Calculated properties

Formula & Symmetry & Case & Theory & Remark & Result \\
\hline
ScAl7N8 & Cm & Ir_Al, an ordered alloy, on the 2a site with 4 N neighbours at a mean 1.91 Å, with the pure elements as reservoirs & HSE06 & a hybrid suits this metal reservoir poorly; not checked against measurements & formation energy at the VBM for charge state -2 13.88 eV; formation energy at the VBM for charge state -3 18.61 eV; formation energy at the VBM for charge state -4 23.80 eV \\
Hf(CH3)(NH2)Cp2 adsorbed on Hf/N-terminated HfN(100) & - & - & rev-vdW-DF2 & this method missed its lab check & formation energy ΔEf with respect to solid hafnium and gaseous CH4, NH3 and H2 7.58 eV \\
interstitial O at the Σ5 (210)[001] symmetric tilt grain boundary in diamond-cubic Si & - & most stable site, charge 0, one solute atom per 0.99 nm² & r2SCAN & - & shortest O-Si distance from the solute 1.65 Å; Voronoi cell volume of the O solute 19.5 Å^3 \\
Al3Hf & I4/mmm & freestanding 1.99-nm-thick (001)-oriented thin film, D022 structure, 9 atomic layers, both faces Al-terminated, 300 K, current along [010] & PBEsol + non-self-consistent spin-orbit coupling on rescaled r2SCAN geometries & not checked against measurements & Sharvin conductance per width GSh/W at a Fermi-level offset of -0.2 eV 10.0 G₀/nm; Sharvin conductance per width GSh/W at a Fermi-level offset of -0.1 eV 9.69 G₀/nm; Sharvin conductance per width GSh/W at a Fermi-level offset of +0.1 eV 10.0 G₀/nm; Sharvin conductance per width GSh/W at a Fermi-level offset of +0.2 eV 10.2 G₀/nm \\
aqueous cleavage of the Si-O bond of Si(OH)3-OAs(OH)2 (a cluster model of arsenic-doped oxide) by HF with HCl & - & 3 further explicit waters, etchant at 1 mol/L, its parts already together, associative path & ωB97M-V/SMD//B3LYP-D4 & this method missed its lab check & ΔE_elec of the adduct intermediate Int3 vs. separated reactants -65.6 kJ/mol; electronic energy ΔE of transition state 4 (Si–O bond rupture) referenced to the free reactants -51.9 kJ/mol; electronic energy of the product complex relative to the isolated reactants -86.4 kJ/mol \\
HfZrO4 & Pc & (V_O–V_O) defect complex, on the O site with 2 Hf + 2 Zr neighbours at a mean 2.19 Å and the O site with 2 Hf + 2 Zr neighbours at a mean 2.19 Å, net spin 1 μB at charge +1 and 0 μB at charge 0, in a metastable form at charge +1 & HISS & such values missed their lab check & Franck–Condon shift dFC in charge state +1, from the geometry of charge state 0 0.81 eV; SHR in charge state +1, from the geometry of charge state 0 25; effective vibrational quantum ħΩ at charge +1 along the generalized coordinate Q between charge states +1 and 0 25 meV; Franck–Condon shift dFC in charge state 0, from the geometry of charge state +1 0.85 eV; SHR in charge state 0, from the geometry of charge state +1 25; effective vibrational quantum ħΩ at charge 0 along the generalized coordinate Q between charge states +1 and 0 26 meV \\
product adduct in the gas-phase ligand-exchange reaction of TaCl5 with Ga(CH3)3 to give Ta(CH3)Cl4 and Ga(CH3)2Cl & - & singlet & ωB97X-D3(BJ) & - & r(Ta–Cl) of the scissile bond 2.53 Å; Mayer bond index of the Ta-Cl bond that the reaction cleaves 0.63; r(Ga–C) of the scissile bond 3.79 Å; Mayer bond index of the Ga-C bond that the reaction cleaves 0.00; Ta–C separation for the bond created by the reaction 2.17 Å; MBO of the Ta–C bond that forms in the reaction 1.11 \\
solid W(C5H8N2)(CO)5 (C5H8N2 has SMILES Cn1[c-][n+](C)cc1) & - & molecular crystal, space group Cc, 4 formula units per primitive cell, hypothetical packing copied from the Cr analogue & PBE0-D4//rev-vdW-DF2 & the same calculation in rev-vdW-DF2 missed its lab check on differences between like compounds; melting and decomposition are ignored; this method overstates metal-organics' vapor pressures, on average over tenfold & decimal logarithm of the saturated vapour pressure in Pa at 25 °C -0.7; decimal logarithm of the saturated vapour pressure in Pa at 50 °C 0.8; decimal logarithm of the saturated vapour pressure in Pa at 100 °C 3.0; decimal logarithm of the saturated vapour pressure in Pa at 150 °C 4.7; temperature giving 1 Torr saturation vapor pressure over the solid 351 K \\